First-principles data

LiMnWCl6 (P312) | DFT-r2SCAN | magnetic polarization (J = μ_0M) from r2SCAN 0.11 T
orthorhombic MnICl (Pmm2) | DFT-r2SCAN | magnetic polarization (J = μ_0M) from r2SCAN 0.00 T